{"compound": "RbHgBr3", "space_group": "C2/m", "method": "LDA", "electron effective mass m* [mₑ]": 0.38}